Calculated properties

trigonal BaMnP2S8 in P-3 by r2SCAN meta-GGA => bulk modulus 36 GPa
SrAu2Ge2 in I4/mmm by r2SCAN meta-GGA => bulk modulus 78 GPa
orthorhombic Mg8B5N10I in Imma by r2SCAN meta-GGA => bulk modulus 81 GPa
tetragonal CaNiIn5 in P4/mmm by r2SCAN meta-GGA => bulk modulus 58 GPa
Zr2Pt2SnGe in Pm by r2SCAN meta-GGA => bulk modulus 151 GPa
CoRe2O8·4H2O in P-1 by r2SCAN+U+rVV10 => bulk modulus 22 GPa
CaCuCrSe3 in P21/m by r2SCAN meta-GGA => bulk modulus 59 GPa
BaRhIrAs2 in I-4m2 by r2SCAN meta-GGA => bulk modulus 91 GPa